Simulation summary

Task: estimate the DFT-r2SCAN result for Sm₃Rh₂ [R3̄, No. 148].
Answer: plasma frequency 1.93 eV, v_F,rms 2.45 ×10⁵ m/s, interconnect figure of merit ρλ 34.8 ×10⁻¹⁶ Ω m², lowest plasma frequency ω_p 1.91 eV, maximum plasma energy ħω_p 1.98 eV and product of resistivity and electron mean free path along the most favourable axis 32.8 ×10⁻¹⁶ Ω m²

Q: What does DFT-r2SCAN give for PdZn2In [P63/mmc]?
A: The plasma frequency is 6.69 eV, the v_F,rms is 11.1 ×10⁵ m/s, the interconnect figure of merit ρλ is 12.7 ×10⁻¹⁶ Ω m², the lowest plasma frequency ω_p is 5.30 eV, the maximum plasma energy ħω_p is 7.29 eV and the product of resistivity and electron mean free path along the most favourable axis is 11.1 ×10⁻¹⁶ Ω m².

Q: What does DFT-r2SCAN give for Sc₆Co₁₆Si₇ [Fm3̄m, No. 225]?
A: The plasma frequency is 1.44 eV, the v_F,rms is 1.18 ×10⁵ m/s and the interconnect figure of merit ρλ is 31.9 ×10⁻¹⁶ Ω m².

Q: What does DFT-r2SCAN give for Nb3Mo2Pd [P4/mmm]?
A: The plasma frequency is 4.35 eV, the v_F,rms is 3.60 ×10⁵ m/s, the interconnect figure of merit ρλ is 11.6 ×10⁻¹⁶ Ω m², the lowest plasma frequency ω_p is 4.20 eV, the maximum plasma energy ħω_p is 4.63 eV and the product of resistivity and electron mean free path along the most favourable axis is 11.0 ×10⁻¹⁶ Ω m².

Task: estimate the DFT-r2SCAN result for Mn₂AgAu₆ [C2/m, No. 12].
Answer: plasma frequency 4.63 eV, v_F,rms 6.80 ×10⁵ m/s, interconnect figure of merit ρλ 16.9 ×10⁻¹⁶ Ω m², lowest plasma frequency ω_p 3.95 eV, maximum plasma energy ħω_p 5.00 eV and product of resistivity and electron mean free path along the most favourable axis 14.8 ×10⁻¹⁶ Ω m²

Q: What does DFT-r2SCAN give for MgPtCuZn [F4̄3m, No. 216]?
A: The plasma frequency is 8.19 eV, the v_F,rms is 11.1 ×10⁵ m/s and the interconnect figure of merit ρλ is 8.26 ×10⁻¹⁶ Ω m².

Task: estimate the DFT-r2SCAN result for Zr₄TaRu₅ [P4/mmm, No. 123].
Answer: plasma frequency 4.12 eV, v_F,rms 4.97 ×10⁵ m/s, interconnect figure of merit ρλ 16.7 ×10⁻¹⁶ Ω m², lowest plasma frequency ω_p 3.64 eV, maximum plasma energy ħω_p 4.34 eV and product of resistivity and electron mean free path along the most favourable axis 14.7 ×10⁻¹⁶ Ω m²

Q: What does DFT-r2SCAN give for SrMgRh₄ [F4̄3m, No. 216]?
A: The plasma frequency is 4.79 eV, the v_F,rms is 3.69 ×10⁵ m/s and the interconnect figure of merit ρλ is 9.18 ×10⁻¹⁶ Ω m².

Task: estimate the r²SCAN+rVV10 result for Rb₂NiMnS₄ [Fddd, No. 70].
Answer: plasma frequency 1.81 eV, v_F,rms 2.93 ×10⁵ m/s, interconnect figure of merit ρλ 49.2 ×10⁻¹⁶ Ω m², lowest plasma frequency ω_p 0.14 eV, maximum plasma energy ħω_p 3.06 eV and product of resistivity and electron mean free path along the most favourable axis 18.1 ×10⁻¹⁶ Ω m²

Q: What does DFT-r2SCAN give for Sr₂CuAu₃Al₄ [P4̄m2, No. 115]?
A: The plasma frequency is 4.85 eV, the v_F,rms is 6.53 ×10⁵ m/s, the interconnect figure of merit ρλ is 14.1 ×10⁻¹⁶ Ω m², the lowest plasma frequency ω_p is 3.52 eV, the maximum plasma energy ħω_p is 5.39 eV and the product of resistivity and electron mean free path along the most favourable axis is 11.2 ×10⁻¹⁶ Ω m².

Task: estimate the DFT-r2SCAN result for K4AtO6 [R-3c].
Answer: plasma frequency 0.34 eV, v_F,rms 0.43 ×10⁵ m/s, interconnect figure of merit ρλ 209 ×10⁻¹⁶ Ω m², lowest plasma frequency ω_p 0.30 eV, maximum plasma energy ħω_p 0.37 eV and product of resistivity and electron mean free path along the most favourable axis 199 ×10⁻¹⁶ Ω m²

Q: What does r²SCAN+rVV10 give for CaHfBi [P4/nmm, No. 129]?
A: The plasma frequency is 2.78 eV, the v_F,rms is 5.34 ×10⁵ m/s, the interconnect figure of merit ρλ is 34.4 ×10⁻¹⁶ Ω m², the lowest plasma frequency ω_p is 0.74 eV, the maximum plasma energy ħω_p is 3.37 eV and the product of resistivity and electron mean free path along the most favourable axis is 23.4 ×10⁻¹⁶ Ω m².

Q: What does DFT-r2SCAN give for CrMn2Co3 [Cmmm]?
A: The plasma frequency is 2.50 eV, the v_F,rms is 2.27 ×10⁵ m/s, the interconnect figure of merit ρλ is 20.7 ×10⁻¹⁶ Ω m², the lowest plasma frequency ω_p is 2.24 eV, the maximum plasma energy ħω_p is 2.74 eV and the product of resistivity and electron mean free path along the most favourable axis is 17.5 ×10⁻¹⁶ Ω m².

Task: estimate the DFT-r2SCAN result for Ni3In2Te2 [R-3m].
Answer: plasma frequency 3.41 eV, v_F,rms 4.25 ×10⁵ m/s, interconnect figure of merit ρλ 19.6 ×10⁻¹⁶ Ω m², lowest plasma frequency ω_p 2.88 eV, maximum plasma energy ħω_p 3.64 eV and product of resistivity and electron mean free path along the most favourable axis 17.8 ×10⁻¹⁶ Ω m²

Task: estimate the DFT-r2SCAN result for Fe₂Rh₃Ir₄ [C2/m, No. 12].
Answer: plasma frequency 4.19 eV, v_F,rms 3.18 ×10⁵ m/s, interconnect figure of merit ρλ 10.3 ×10⁻¹⁶ Ω m², lowest plasma frequency ω_p 2.54 eV, maximum plasma energy ħω_p 5.84 eV and product of resistivity and electron mean free path along the most favourable axis 5.79 ×10⁻¹⁶ Ω m²

Task: estimate the DFT-r2SCAN result for TiCrMn₂ [P4/mmm, No. 123].
Answer: plasma frequency 5.39 eV, v_F,rms 4.96 ×10⁵ m/s, interconnect figure of merit ρλ 9.02 ×10⁻¹⁶ Ω m², lowest plasma frequency ω_p 4.86 eV, maximum plasma energy ħω_p 5.63 eV and product of resistivity and electron mean free path along the most favourable axis 7.87 ×10⁻¹⁶ Ω m²

Q: What does DFT-r2SCAN give for AgAu₂In₂ [P4/mbm, No. 127]?
A: The plasma frequency is 7.06 eV, the v_F,rms is 11.5 ×10⁵ m/s, the interconnect figure of merit ρλ is 12.0 ×10⁻¹⁶ Ω m², the lowest plasma frequency ω_p is 6.29 eV, the maximum plasma energy ħω_p is 8.38 eV and the product of resistivity and electron mean free path along the most favourable axis is 8.91 ×10⁻¹⁶ Ω m².

Q: What does DFT-r2SCAN give for CuAu₈Si₂ [Immm, No. 71]?
A: The plasma frequency is 5.71 eV, the v_F,rms is 8.59 ×10⁵ m/s, the interconnect figure of merit ρλ is 13.5 ×10⁻¹⁶ Ω m², the lowest plasma frequency ω_p is 5.01 eV, the maximum plasma energy ħω_p is 6.16 eV and the product of resistivity and electron mean free path along the most favourable axis is 11.9 ×10⁻¹⁶ Ω m².

Task: estimate the DFT-r2SCAN result for MnAgZn [P4/nmm, No. 129].
Answer: plasma frequency 5.43 eV, v_F,rms 6.56 ×10⁵ m/s, interconnect figure of merit ρλ 11.5 ×10⁻¹⁶ Ω m², lowest plasma frequency ω_p 5.39 eV, maximum plasma energy ħω_p 5.44 eV and product of resistivity and electron mean free path along the most favourable axis 10.8 ×10⁻¹⁶ Ω m²

Q: What does DFT-r2SCAN give for SrYNi₂Si₄ [Amm2, No. 38]?
A: The plasma frequency is 4.73 eV, the v_F,rms is 6.51 ×10⁵ m/s, the interconnect figure of merit ρλ is 14.5 ×10⁻¹⁶ Ω m², the lowest plasma frequency ω_p is 3.37 eV, the maximum plasma energy ħω_p is 5.64 eV and the product of resistivity and electron mean free path along the most favourable axis is 10.1 ×10⁻¹⁶ Ω m².

Q: What does DFT-r2SCAN give for BaMgAuGa₂ [Imm2, No. 44]?
A: The plasma frequency is 4.35 eV, the v_F,rms is 6.07 ×10⁵ m/s, the interconnect figure of merit ρλ is 17.4 ×10⁻¹⁶ Ω m², the lowest plasma frequency ω_p is 4.12 eV, the maximum plasma energy ħω_p is 4.59 eV and the product of resistivity and electron mean free path along the most favourable axis is 15.7 ×10⁻¹⁶ Ω m².

Task: estimate the DFT-r2SCAN result for Zr5Fe4Cu [P4/mmm].
Answer: plasma frequency 3.56 eV, v_F,rms 3.32 ×10⁵ m/s, interconnect figure of merit ρλ 14.5 ×10⁻¹⁶ Ω m², lowest plasma frequency ω_p 2.17 eV, maximum plasma energy ħω_p 4.09 eV and product of resistivity and electron mean free path along the most favourable axis 10.8 ×10⁻¹⁶ Ω m²

Q: What does DFT-r2SCAN give for Sr₂Pt₃CuZn₄ [P4̄m2, No. 115]?
A: The plasma frequency is 4.18 eV, the v_F,rms is 6.09 ×10⁵ m/s, the interconnect figure of merit ρλ is 18.8 ×10⁻¹⁶ Ω m², the lowest plasma frequency ω_p is 3.47 eV, the maximum plasma energy ħω_p is 4.50 eV and the product of resistivity and electron mean free path along the most favourable axis is 16.3 ×10⁻¹⁶ Ω m².

Q: What does DFT-r2SCAN give for V₅Mn [C2/m, No. 12]?
A: The plasma frequency is 4.81 eV, the v_F,rms is 3.33 ×10⁵ m/s, the interconnect figure of merit ρλ is 7.79 ×10⁻¹⁶ Ω m², the lowest plasma frequency ω_p is 3.82 eV, the maximum plasma energy ħω_p is 6.01 eV and the product of resistivity and electron mean free path along the most favourable axis is 4.89 ×10⁻¹⁶ Ω m².